Si-I, interstitial Pt, total spin moment of 1 μB in the +1 charge state and 0 μB in the 0 charge state by HISS (remark: from an extrapolated curve; such values missed their lab check) -> Franck–Condon relaxation energy in charge state +1 after a vertical transition from charge state 0 0.15 eV, Huang-Rhys parameter for charge state +1, from the relaxed geometry of charge state 0 8.3